## monoclinic ordered BiSb3Se0.5S0.5Te5 in No. 6
r²SCAN+D3(BJ) results
remark: doubtful: it includes the strain energy of another functional's geometry
E_mix (ref. BiSb3SeTe5 and BiSb3STe5, both Cm): 1.286 meV atom⁻¹

## triclinic MnBi2Se4 in No. 2, Vac(Se)⁰ defect (site 3 of 4), supercell of 28 atoms
r2SCAN results
remark: not the ground state
total magnetic moment per cell: 20 Bohr magnetons
largest single-site spin moment (m_max): 4.282 Bohr magnetons

## rhombohedral ordered Zr0.5Hf0.5C (10-10) surface in No. 166, d_slab = 5.7 Å
r2SCAN results
calculated electronic band gap: 0.00 eV

## rhombohedral InGa5N6 in No. 146, C(N) defect (site 2 of 4), 1 out of 12
SevenNet-l3i5+D3(BJ) (machine-learned potential) results
energy of substitution: 2.58 eV

## orthorhombic Mn2RuPtP2 (100) surface in No. 31, d_slab = 7.3 Å
PBEsol results
surface energy per unit area: 1.72 J/m2

## Ti3CN2 in P-3m1, (10-10) surface, 5.2 Å film
PBE results
surface energy per unit area: 2.98 J/m2

## InGaNSb in R3m
PBEsol results
calculated electronic band gap: 0.00 eV

## Cu4SnN4 in P-43m, C substituting for N, 1 in 16
PBE results
cell parameter a: 4.810 angstrom
⟨d⟩ from the doped site to its 5 NNs: 2.051 angstrom
change in average atomic volume: 0.095 %